First-principles data

the gas-phase reaction Al(CH3CH(CH2)CH3)2Cl → Al(CH3CH(CH2)CH3)Cl + CH3CH(CH2)CH3 by ωB97M-V//PBE0-D3(BJ) (remark: not checked against measurements) => Δ_rH(298 K) 339.0 kJ mol⁻¹
a-Si3N4 with 4.3 NH2/nm² and 4.3 NH/nm², reaction [C7H5O2]* + MoCl5 → Cl* + [C7H5O2]MoCl4 at a full inhibitor layer of benzoic acid (bound by PhCOOH + NH2* → C7H5O2* + NH3; 4.3 per nm²), 1.16 nm² slab cell, gas phase at 10 Pa by transition-state theory on HSE06-D3(BJ)//r²SCAN+rVV10 (remark: not checked against measurements; from a constrained structure, not a true saddle; its edge-sharing tetrahedra may be unusually reactive; its electronic state is in doubt; one patch of a glass that a learned potential made; the final products' energy is unknown; the slab has a lower form; with estimated vibrations) => log10(r_net / s⁻¹) per site at 250 °C, competing reactions neglected -38.0, log10(r_net / s⁻¹) per site at 400 °C, competing reactions neglected -30.0, log10(r_net / s⁻¹) per site at 550 °C, competing reactions neglected -24.9
OH-terminated amorphous HfO2 (6.7 OH nm⁻²), reaction O-H* + HfCp(NMe2)3 → O-Hf(C5H5)(NMe2)2* + HNMe2 (HfCp(NMe2)3 = (cyclopentadienyl)tris(dimethylamido)hafnium) at a full inhibitor layer of butylamine (bound by BuNH2 + OH* → C4H10N* + H2O; 4.2 per nm²), less one molecule per cell,, supercell area of 1.19 nm² by optB88-vdW//r²SCAN+rVV10 (remark: not checked against measurements; a surface atom is drawn up, over an unknown barrier; one patch of a glass that a learned potential made; the separated products may be too high) => ΔE, separated reactants → separated products -0.34 eV
InGaZnO4 in the amorphous state, O atom (bonded to 1 In, 1 Ga and 1 Zn; 3.52 Å from the defect) at interstitial H (charge -1; as a hydroxyl; nearest metals Zn at 2.6 Å, Zn at 2.7 Å, In at 2.7 Å, In at 2.9 Å and Zn at 3.4 Å) by HSE06 on r²SCAN geometries (remark: such values missed their lab check; a learned potential made the glass; it may ionize in a larger cell; metals trap two of the electrons, and in HSE06 such forms are almost never as stable as charge +1) => ¹⁷O quadrupole coupling constant (C_Q) 4.81 MHz
polar orthorhombic (Pca21) ZrO2 with N on 3.12% of the anion sites and H on 3.12% of the anion sites, stress-free, Zr32O60N2H2 cell by DFT-HSE06 (remark: not checked against measurements) => B_H 211 GPa, shear modulus (Voigt–Reuss–Hill average) 106 GPa
5-coordinated surface site of ScF3 (100), reaction Sc(CO)2* + 3 F* → Sc vacancy + ScF3(CO)2(g) at a top Sc atom (originally bonded to 5 F), cell area 1.62 nm² by r²SCAN+rVV10 (remark: not checked against measurements; a state may be metastable; the vacancy's form may be peculiar to r2SCAN+rVV10) => desorption energy (E_des) of the etch product 4.59 eV
wurtzite GaN containing 16.7 at.% gadolinium relative to total cations, (0001) film, +2% biaxial strain, one Ga40Gd8N48 SQS by r²SCAN+rVV10 (remark: not checked against measurements) => cell length a 3.356 angstrom, c lattice parameter 5.186 angstrom
gas-phase reaction Sn(tBu)4 → SnH(tBu)3 + Me2C=CH2 by transition-state theory on r²SCAN-D4//PBE0-D3(BJ) (remark: not checked against measurements) => log10 of the high-pressure-limit unimolecular rate constant k∞ in s⁻¹ at 200 °C -20.1, log10 of the high-pressure-limit unimolecular rate constant k∞ in s⁻¹ at 300 °C -14.0, log10 of the high-pressure-limit unimolecular rate constant k∞ in s⁻¹ at 400 °C -9.7
clean TiN(100) surface, reaction Ru(EtCp)2 → C14H17Ru* + H* (by C-H scission, on the surface's metal atoms; Ru(EtCp)2 = bis(ethylcyclopentadienyl)ruthenium) at a full inhibitor layer of 1,3-dimethylimidazol-2-ylidene (bound by IMe → C5H7N2* + ½ H2; 3.4 per nm²), less one molecule per cell,, supercell area of 1.78 nm² by r²SCAN+rVV10 (remark: an unconfirmed saddle) => transition-state C–H distance (reacting atoms) 1.49 angstrom, transition-state H–Ti distance (reacting atoms) 2.50 angstrom, transition-state C–Ti distance (reacting atoms) 2.48 angstrom
adsorbed Ni(CH3)Cl on Al/Ni-terminated NiAl(110) by optB88-vdW//rev-vdW-DF2 (remark: the same calculation in rev-vdW-DF2 missed its lab check) => energy of formation from Ni(s), CH4(g), HCl(g) and H2(g) -0.16 eV
wurtzite Al0.75Sc0.25N in which Ti replaces 8.33% of the cations and C replaces 8.33% of the anions, relaxed lattice parameters and positions (zero stress), one Al32Sc12Ti4C4N44 SQS, no configurational averaging by r²SCAN+rVV10 => mean in-plane Born effective charge of Al (plane normal to c) 2.65 e, average Born effective charge of Al along the c axis 2.79 e, mean in-plane Born effective charge of Ti (plane normal to c) 3.18 e, average Born effective charge of Ti along the c axis 3.64 e, mean in-plane Born effective charge of Sc (plane normal to c) 3.10 e, average Born effective charge of Sc along the c axis 3.43 e
gas-phase reaction HfI4 + SiH(OSiH3)3 → Hf(Si(OSiH3)3)I3 + HI, second reactant: a molecular model of a hydride; surface modeled: silica by PW6B95-D3(BJ)//ωB97X-D3(BJ) (remark: not checked against measurements; the new group bends back onto the metal, which a surface may not allow) => Δ_rH(298 K) 177.6 kJ mol⁻¹
pristine monoclinic WO3(001), surface W atom (bonded to 5 O; 2.4 Å below the surface's top heavy atom; one of 4 alike) by HSE06 ΔSCF on r²SCAN+rVV10 geometries (remark: its lab check passed, but had no case like this; its calibration, in a metal, may not carry over; functionals disagree widely; less sure for a transition metal in a compound) => W 4f7/2 core-electron binding energy (CEBE) relative to vacuum after calibration to a single measured line 42.62 eV
adsorbate-free Mo (110) facet, surface Mo atom (bonded to 10 Mo, and to O of the adsorbate; 0.1 Å above the adsorbate-free surface's top heavy atom; one of 2 alike) beside intact adsorbed MeCHO, surface concentration Γ = 0.89 nm⁻² by r²SCAN+rVV10 => smallest bonded Mo–Mo distance 2.66 angstrom, maximum bond distance r_max(Mo–Mo) 3.18 angstrom, Mo–O(ads) bond length 2.19 angstrom
gaseous Sn(OSiMe3)4 by PBE0-D3(BJ) => dipole moment 0.37 D, highest occupied molecular orbital (HOMO) energy -7.92 eV, calculated HOMO-LUMO separation 6.70 eV, ZPE 1210.6 kJ mol⁻¹, S°(298 K) 944 J/(mol K), harmonic vibrational frequency of the most intense IR band 926 1/cm
the gas-phase reaction WF6 + Si(NH2)(OSiH3)3 → W(NHSi(OSiH3)3)F5 + HF, second reactant: a molecular model of an amino group on oxide; surface modeled: silicon oxynitride by transition-state theory with Eckart tunneling on PBE0-D3(BJ)//ωB97X-D3(BJ) (remark: not checked against measurements) => log10 of the bimolecular rate constant in cm³/(molecule·s) at 100 °C (high-pressure limit) -28.8, log10 of the bimolecular rate constant in cm³/(molecule·s) at 200 °C (high-pressure limit) -26.2, log10 of the bimolecular rate constant in cm³/(molecule·s) at 300 °C (high-pressure limit) -24.5, log10 of the bimolecular rate constant in cm³/(molecule·s) at 400 °C (high-pressure limit) -23.3
amorphous Al2O3/amorphous InGaZnO4 heterostructure, added C atom (bonded to 1 H at 1.09 Å and 3 O at 1.39 to 1.42 Å; 0.6 Å into the amorphous InGaZnO4 from the interface) at C on O's site with added H (charge +3; 0.3 Å into the amorphous InGaZnO4 from the interface) in a stack by r²SCAN ΔSCF on HSE06 geometries (remark: atoms' shifts narrowly missed their lab check; one small model of the interface; includes a wider rearrangement of the stack; atoms move off their sites; a lower structure may be missing) => C 1s binding energy relative to the valence band maximum of amorphous InGaZnO4, calibrated to one measured peak 287.65 eV
α-Al2O3 (#167), antimony replacing aluminum, charge -3, spin 1/2, about C1 symmetry, nucleus: O with 3 Al at 1.78 to 1.86 Å and 1 Sb at 2.34 Å, 2.34 Å from the atom with the most spin by r²SCAN on HSE06 geometries (remark: this charge is never the stable one) => quadrupolar coupling constant χ of oxygen-17 3.53 MHz, Voronoi spin population of the atom 0.110 electrons
ionization equilibrium WO2(OH)2(H2O)2 ⇄ H⁺ + WO3(OH)⁻ + 2 H2O in aqueous medium by r²SCAN-D4/SMD//B3LYP-D4 with no outer waters and a literature proton hydration energy (remark: the same calculation in ωB97M-V/SMD missed its lab check; the method's mean absolute error on like measurements is 4.0 log units) => acidity constant pK_a at 25 °C 1.4
MoCl5 on the bare (010) surface of orthorhombic NiSi (Pnma, b the shortest lattice parameter), molecular adsorption, coverage 0.89 nm⁻² by rev-vdW-DF2 (remark: not checked against measurements; may include a relaxation of the slab itself; partly dissociated, with a bond stretched by over 18%; the thin slab distorts; the surface is metastable, as it has a lower form; at best metastable, as a reacted form is lower in r2SCAN+rVV10) => E_ad (negative values indicate attraction to the surface) -3.82 eV
[Sn(NH3)(OH)(H2O)3]+ (solvent: water), roughly square pyramidal, singlet by ωB97M-V/SMD//B3LYP-D4 with no outer waters => Sn–NH3 Wiberg bond index 0.41, WBI(Sn–OH) 0.65, smallest WBI between Sn and a coordinated water molecule 0.11, Sn–H₂O Wiberg bond order (highest value) 0.22
amorphous oxide with a metal composition of In:Ga:Zn = 3:1:1, Ga atom (bonded to 5 O at 1.88 to 2.00 Å), quenched structure 4, no defects by DFT-r2SCAN (remark: such values missed their lab check; a learned potential made the glass) => ⁷¹Ga quadrupole coupling constant (C_Q) -10.4 MHz, EFG tensor asymmetry 0.78
Al(CH3CH(CH3)O)Cl2 adsorbate on Al3Ti(110) with Al termination by RPBE//rev-vdW-DF2 (remark: the same calculation in rev-vdW-DF2 missed its lab check) => adsorption energy, with more negative values meaning stronger binding -1.47 eV, E_f [Al(s)/CH4(g)/H2O(g)/HCl(g)/H2(g) references] -1.48 eV
dissociation of rearranged CoH2Cl⁺ into CoH2 and Cl⁺ in the gas phase by ωB97M-V//ωB97X-D3(BJ) (remark: not checked against measurements) => energy change on dissociation at 0 K 8.33 eV